Calculated properties

Crystal	Space group	System	Theory	Result
CeHI2	P63/mmc	-	rev-vdW-DF2	density of states within about 0.2 eV of the Fermi level 1.617 states/eV per atom; spin polarisation near the Fermi level 100 %; largest spin moment on one atom 0.969 μB
Ca2Cu3Zn	R-3m	-	PBEsol	density of states within about 0.2 eV of the Fermi level 0.494 states/eV per atom
trizinc dinitride	R-3c	-	LDA	density of states within about 0.2 eV of the Fermi level 0.040 states/eV per atom
CdSnSSe	Pmm2	under 8 GPa	r2SCAN	density of states within about 0.2 eV of the Fermi level 0.196 states/eV per atom
Ti5Mo4Fe	P4/mmm	-	r2SCAN	density of states within about 0.2 eV of the Fermi level 1.304 states/eV per atom
Y3TiN	Pm-3m	-	LDA	density of states within about 0.2 eV of the Fermi level 1.508 states/eV per atom; spin polarisation near the Fermi level 11.72 %; largest spin moment on one atom 0.894 μB
ZrTiSi3	Cmmm	-	HSE06	density of states within about 0.2 eV of the Fermi level 0.378 states/eV per atom
Ru4NiAl5	C2/m	in the Ru4NiSi5 lattice	LDA	density of states within about 0.2 eV of the Fermi level 0.479 states/eV per atom